Relaxed structures from a DFT study of Ag on Zn's site next to Na on Zn's site in ZnO (P63mc)

They can include metastable forms, forms that only their symmetry keeps from distorting, and reference structures, such as a clean host or a free molecule. Many lattices were held, and may come from another functional. Learned potentials proposed many of the starting structures, and made any amorphous part.

A supercell with the defect (1 Ag, 1 Na, 70 O and 68 Zn atoms, net moment 2 μB), relaxed in HSE06:
140
Lattice="0 11.2078 -5.2115 8.0885 -8.4059 -5.2115 -8.0885 -8.4059 -5.2115" pbc="T T T"
O -0.021 -9.405 -13.656
O -0.16 -3.64 -13.727
Zn -0.06 -7.558 -13.001
Zn -1.624 -4.652 -13.031
Na 1.616 -4.663 -13.017
Zn -3.229 -1.878 -13.046
Zn -0.015 -1.859 -13.029
Zn 3.25 -1.861 -13.031
O -0.02 -12.995 -11.085
O -3.225 -7.467 -11.056
O -1.612 -4.678 -11.051
O -3.22 -1.885 -11.063
O -4.783 0.843 -11.068
O -1.629 -10.257 -11.046
O 1.619 -10.261 -11.043
O 0.002 -7.488 -11.044
O 3.239 -7.489 -11.04
O -0.001 -1.865 -11.043
O 3.241 -1.864 -11.044
O -1.624 0.933 -11.037
O 1.62 0.926 -11.042
O 4.865 0.936 -11.037
O 1.619 -4.681 -10.836
Ag -6.453 1.969 -10.465
Zn -0.053 -14.85 -10.427
Zn -1.632 -12.12 -10.405
Zn 1.616 -12.136 -10.418
Zn -0.001 -9.352 -10.406
Zn -1.606 -6.534 -10.422
Zn 1.62 -6.545 -10.394
Zn -3.223 -3.754 -10.435
Zn 0.005 -3.737 -10.403
Zn 3.233 -3.736 -10.403
Zn -4.841 -1.025 -10.4
Zn -1.613 -0.944 -10.42
Zn 1.62 -0.949 -10.42
Zn 4.851 -0.941 -10.421
Zn -3.2 1.894 -10.403
Zn 0.008 1.86 -10.419
Zn 3.231 1.861 -10.419
Zn 6.438 1.903 -10.404
O -4.835 -6.517 -8.482
O -3.22 -3.751 -8.461
O -6.471 -3.739 -8.467
O 6.455 -3.746 -8.463
O 1.617 4.669 -8.462
O -4.697 4.764 -8.518
O -1.642 -12.104 -8.435
O 1.618 -12.138 -8.441
O -3.245 -9.33 -8.439
O -0.001 -9.345 -8.431
O 3.239 -9.345 -8.431
O 1.617 -6.566 -8.405
O -1.611 -6.545 -8.445
O 4.845 -6.542 -8.446
O -0.019 -3.724 -8.405
O 3.254 -3.722 -8.406
O -4.827 -1.005 -8.441
O -1.613 -0.934 -8.44
O 1.619 -0.938 -8.435
O 4.851 -0.931 -8.441
O -6.463 1.594 -8.436
O -3.24 1.86 -8.441
O 0.004 1.859 -8.441
O 3.234 1.859 -8.441
O 6.48 1.861 -8.442
O -1.588 4.666 -8.45
O 4.822 4.664 -8.45
Zn -4.848 -10.286 -7.874
Zn 1.618 -4.673 -7.863
Zn -1.623 -10.258 -7.806
Zn 1.619 -10.282 -7.811
Zn 4.861 -10.258 -7.807
Zn -3.238 -7.458 -7.833
Zn -0.003 -7.48 -7.803
Zn 3.239 -7.479 -7.804
Zn -4.85 -4.655 -7.836
Zn -1.616 -4.683 -7.809
Zn 4.853 -4.679 -7.81
Zn -6.47 -1.887 -7.802
Zn -3.201 -1.906 -7.805
Zn 0.004 -1.865 -7.803
Zn 3.235 -1.863 -7.803
Zn 6.441 -1.9 -7.807
Zn -4.784 0.842 -7.785
Zn -1.613 0.931 -7.82
Zn 1.619 0.925 -7.819
Zn 4.853 0.933 -7.82
Zn 0.011 3.732 -7.833
Zn 3.223 3.732 -7.832
Zn -3.231 3.753 -7.821
Zn -1.623 6.529 -7.836
Zn 1.618 6.527 -7.836
O -3.244 -7.481 -5.862
O 6.469 -7.475 -5.864
O -6.485 -7.223 -5.937
O 1.617 -4.675 -5.857
O -4.839 -4.597 -5.872
O -0.002 3.743 -5.856
O 3.237 3.741 -5.855
O -1.624 6.533 -5.852
O 1.619 6.527 -5.853
O -0.055 9.273 -5.861
O -0.009 -7.483 -5.827
O 3.24 -7.482 -5.828
O -1.624 -4.677 -5.829
O 4.857 -4.673 -5.831
O -3.223 -1.856 -5.832
O 0.004 -1.862 -5.816
O 3.233 -1.861 -5.817
O -1.627 0.938 -5.845
O 1.618 0.937 -5.836
O -3.238 3.732 -5.841
Zn -4.818 -6.453 -5.217
Zn -1.627 -6.544 -5.208
Zn 1.616 -6.539 -5.233
Zn 4.855 -6.54 -5.208
Zn -3.225 -3.72 -5.194
Zn 0.004 -3.748 -5.234
Zn 3.229 -3.747 -5.234
Zn -4.849 -0.948 -5.194
Zn -1.617 -0.922 -5.212
Zn 1.619 -0.925 -5.208
Zn 4.852 -0.921 -5.211
Zn -3.244 1.876 -5.211
Zn -0.011 1.878 -5.245
Zn 3.246 1.876 -5.242
Zn -1.628 4.66 -5.226
Zn 1.617 4.652 -5.225
Zn -0.003 7.394 -5.192
O -0.023 1.892 -3.274
O -3.212 -3.699 -3.223
O 0.006 -3.738 -3.243
O 3.231 -3.74 -3.244
O -1.608 -0.923 -3.229
O 1.621 -0.912 -3.204
Zn -0.002 -1.875 -2.669
Zn 1.614 1.003 -2.676
Zn -1.618 0.95 -2.624
Zn -0.006 3.753 -2.625

A supercell with the defect (1 Ag, 1 Na, 70 O and 68 Zn atoms), relaxed in HSE06:
140
Lattice="0 11.2078 -5.2115 8.0885 -8.4059 -5.2115 -8.0885 -8.4059 -5.2115" pbc="T T T"
O 0 -3.731 -13.656
O -0.008 -9.348 -13.646
Zn 1.615 -4.717 -13.056
Zn 0 -7.455 -13.043
Zn -1.619 -4.662 -13.04
Zn -0.003 -1.876 -13.025
Zn 3.236 -1.9 -13.029
Zn -3.247 -1.842 -13.002
O -4.853 1.043 -11.274
O -1.606 -10.275 -11.059
O -0.001 -7.467 -11.062
O -3.239 -7.444 -11.071
O 1.615 -4.692 -11.067
O -1.627 -4.645 -11.059
O -1.596 0.938 -11.088
O -0.011 -13.08 -11.048
O 1.611 -10.296 -11.032
O 0.017 -1.873 -11.046
O 3.235 -1.891 -11.05
O -3.201 -1.805 -11.009
O 1.618 0.924 -11.031
O 4.853 0.924 -11.031
O 3.236 -7.502 -10.767
Zn -6.522 1.918 -10.478
Zn -3.185 1.918 -10.478
Zn -0.001 -14.944 -10.416
Zn 1.613 -12.168 -10.409
Zn -1.619 -12.138 -10.416
Zn 0.003 -9.325 -10.424
Zn -1.612 -6.521 -10.447
Zn 1.614 -6.547 -10.382
Zn 3.236 -3.768 -10.44
Zn -3.235 -3.704 -10.414
Zn 0.012 -3.747 -10.436
Zn -1.56 -0.904 -10.411
Zn 1.635 -0.943 -10.42
Zn 4.837 -0.944 -10.42
Zn 0.008 1.872 -10.417
Zn 3.236 1.881 -10.44
Zn 6.464 1.871 -10.417
Ag -4.852 -0.599 -10.17
O -6.568 1.888 -8.556
O -3.139 1.888 -8.556
O -3.205 -9.323 -8.505
O -1.593 -6.564 -8.469
O -4.853 -6.541 -8.476
O 0.011 -3.736 -8.454
O 3.235 -3.739 -8.454
O 6.459 -3.737 -8.454
O 3.235 1.895 -8.455
O -4.853 4.648 -8.459
O 1.62 -12.162 -8.436
O -1.622 -12.146 -8.438
O 3.236 -9.381 -8.38
O 0.017 -9.35 -8.449
O 1.6 -6.531 -8.394
O 4.872 -6.531 -8.394
O -6.516 -3.829 -8.448
O -3.191 -3.828 -8.448
O -4.854 -1.392 -8.42
O -1.609 -0.942 -8.434
O 1.626 -0.93 -8.44
O 4.845 -0.931 -8.44
O 0.02 1.876 -8.446
O 6.451 1.876 -8.445
O -1.617 4.675 -8.445
O 1.619 4.703 -8.431
O 4.852 4.703 -8.431
Zn -3.231 -7.459 -7.866
Zn -1.61 -10.271 -7.849
Zn 1.612 -10.3 -7.797
Zn 4.859 -10.3 -7.797
Zn 0.005 -7.493 -7.801
Zn 3.236 -7.481 -7.85
Zn -4.853 -4.679 -7.826
Zn -1.569 -4.72 -7.815
Zn 1.622 -4.668 -7.812
Zn 4.849 -4.668 -7.811
Zn -6.591 -1.998 -7.77
Zn -3.116 -1.997 -7.77
Zn 0.017 -1.875 -7.823
Zn 3.235 -1.878 -7.825
Zn 6.454 -1.875 -7.824
Zn 1.63 0.946 -7.837
Zn 4.841 0.946 -7.837
Zn -1.618 0.951 -7.832
Zn -3.233 3.689 -7.845
Zn 0.001 3.744 -7.829
Zn 3.235 3.757 -7.823
Zn -1.614 6.53 -7.813
Zn 1.63 6.564 -7.791
Na -4.853 0.862 -7.69
O -6.472 -7.441 -5.889
O -3.234 -7.44 -5.89
O -1.617 0.939 -5.851
O 1.621 0.961 -5.859
O -3.233 3.714 -5.856
O -0.022 9.344 -5.877
O 0.001 -7.471 -5.823
O 3.236 -7.46 -5.84
O 6.47 -7.471 -5.822
O -4.853 -4.669 -5.845
O -1.607 -4.674 -5.838
O 1.614 -4.66 -5.835
O 4.857 -4.661 -5.834
O -3.228 -1.89 -5.82
O -0.011 -1.869 -5.847
O 3.236 -1.861 -5.841
O 0.009 3.761 -5.848
O 3.236 3.784 -5.841
O -1.634 6.533 -5.834
O 1.584 6.6 -5.799
Zn 1.602 -0.91 -5.269
Zn 4.869 -0.91 -5.27
Zn -4.853 -6.538 -5.223
Zn -1.616 -6.538 -5.204
Zn 1.622 -6.529 -5.21
Zn 4.849 -6.529 -5.21
Zn -3.231 -3.762 -5.198
Zn 0.001 -3.732 -5.204
Zn 3.236 -3.74 -5.235
Zn -4.853 -0.971 -5.151
Zn -1.621 -0.919 -5.213
Zn -3.231 1.859 -5.17
Zn -0.005 1.885 -5.235
Zn 3.235 1.902 -5.238
Zn -1.629 4.659 -5.224
Zn 1.618 4.702 -5.203
Zn -0.056 7.501 -5.2
O 3.236 -3.738 -3.253
O 1.588 -0.917 -3.293
O -0.024 1.841 -3.257
O -3.237 -3.757 -3.225
O 0.004 -3.74 -3.227
O -1.634 -0.944 -3.238
Zn 3.236 -1.84 -2.808
Zn 1.614 0.947 -2.654
Zn -0.007 -1.866 -2.638
Zn -1.623 0.913 -2.589
Zn -0.049 3.685 -2.603
